DFT results

Compound	Space group	System	Method	Intragranular κ_lat along the a axis (grain size 100 nm) [W/(m K)]	Grain-interior phonon thermal conductivity parallel to b at 100 nm grain size [W/(m K)]	c-axis κ_ph within one 100 nm crystallite [W/(m K)]
Ba2HfO4	I4/mmm, No. 139	at 300 K	r²SCAN	3.7	3.7	2.3